DFT results

Nb2SiB2 (#194), NSP calculation
functional: r²SCAN
bulk modulus: 232 GPa

SrEuSe4 (#125)
functional: r²SCAN
bulk modulus: 47 GPa

LaAl2Ge2 (#139)
functional: r²SCAN
bulk modulus: 69 GPa

Tm2Ag5In (#141), NSP calculation
functional: PBE
bulk modulus: 79 GPa

LuPd2Sn (Fm-3m)
functional: r²SCAN
bulk modulus: 128 GPa

Al9O3N7 (R3m)
functional: r²SCAN
bulk modulus: 213 GPa

TbRu2Si2 (#139)
functional: PBE
bulk modulus: 151 GPa

Gd3YSbAs3 (#221)
functional: r²SCAN
bulk modulus: 74 GPa